First-principles data

Task: estimate the the Bethe-Salpeter equation for an X-ray absorption spectrum (on r2SCAN's bands) result for F4H3NO (P1).
Answer: σ_abs at the first O K-edge XAS peak (BSE) 9.278 Mb

Q: What does the Bethe-Salpeter equation for an X-ray absorption spectrum (on r2SCAN's bands) give for Bi2INdO4 (P4/mmm)?
A: The σ_abs at the first O K-edge XAS peak (BSE) is 2.145 Mb.

Q: What does the Bethe-Salpeter equation for an X-ray absorption spectrum (on r2SCAN's bands) give for (NO2)ClF6 (Cmmm)?
A: The σ_abs at the first O K-edge XAS peak (BSE) is 7.773 Mb.

Task: estimate the the Bethe-Salpeter equation for an X-ray absorption spectrum (on r2SCAN's bands) result for ClF6O2Sb (Cmm2).
Answer: σ_abs at the first O K-edge XAS peak (BSE) 3.508 Mb